Within rev-vdW-DF2, the reaction W((CH3)3CN)2(N(CH3)2)2* → W((CH3)3CN)(N(CH3)2)2* + (CH3)3CN* on Si-terminated tetragonal WSi2(112) is found to have a magnitude of the transition state's imaginary frequency (rigid slab) of 127 cm-1, a net Bader charge on the adsorbate in the transition state of -1.21 e and a zero-point correction to the forward barrier of -0.03 eV.